Computed values

We ran r²SCAN molecular dynamics on the recoil ejection of O from the surface of initially bare Al(110), then modified (added O: 6.7 per nm²) (kick along the outward normal to the O atom, which has 2 O-Al bonds to the surface and is outermost, 0.90 nm² cell at 0 K, one trajectory after a recoil of 10.56 eV) and found that its max. O restoring force is 6.89 eV/Å, its vertical rise Δz of O at maximum force is 0.62 Å, its ejection angle from the surface normal as the O clears the surface is 10 °, its E$_{kin}$,∥(O) on clearing the surface is 0.04 eV, its slab KE as O clears the surface is 0.59 eV and its maximum substrate atom displacement at the moment of O escape is 0.45 Å.
We ran r²SCAN molecular dynamics on the recoil ejection of O from the surface of O-modified TiN(100) (16.8 O nm⁻² added to the bare surface) (10.56 eV primary knock-on atom O, 3.24 Å deeper than the outermost atom, 2 O–Ti bonds to the slab, directed along the normal toward vacuum, 0.71 nm² cell, 0 K, one simulation) and found that its max. O restoring force is 5.61 eV/Å, its vertical rise Δz of O at maximum force is 1.07 Å, its ejection angle from the surface normal as the O clears the surface is 15 °, its E$_{kin}$,∥(O) on clearing the surface is 0.07 eV, its slab KE as O clears the surface is 0.98 eV and its maximum substrate atom displacement at the moment of O escape is 0.86 Å.
We ran r²SCAN molecular dynamics on the recoil ejection of O from the surface of pristine Ru(0001) after an uptake of 5.3 O atoms nm⁻² (individual trajectory of oxygen recoiling perpendicularly outward from the very top of the slab, initial kinetic energy 5.67 eV, 3 O–Ru bonds to the surface, 0 K, 0.76 nm² cell) and found that its max. O restoring force is 4.77 eV/Å, its vertical rise Δz of O at maximum force is 0.71 Å, its ejection angle from the surface normal as the O clears the surface is 2 °, its E$_{kin}$,∥(O) on clearing the surface is 0.00 eV, its slab KE as O clears the surface is 0.12 eV and its maximum substrate atom displacement at the moment of O escape is 0.12 Å.
We ran r²SCAN molecular dynamics on the recoil ejection of O from the surface of bare amorphous Al2O3 (kick along the outward normal to the O atom, which has 3 O-Al bonds to the surface and lies 0.71 Å below the highest atom, 1.11 nm² cell at 0 K, one trajectory after a recoil of 12.44 eV) (remark: a learned potential made the glass) and found that its max. O restoring force is 6.27 eV/Å, its vertical rise Δz of O at maximum force is 1.07 Å, its ejection angle from the surface normal as the O clears the surface is 29 °, its E$_{kin}$,∥(O) on clearing the surface is 0.39 eV, its slab KE as O clears the surface is 1.20 eV and its maximum substrate atom displacement at the moment of O escape is 0.83 Å.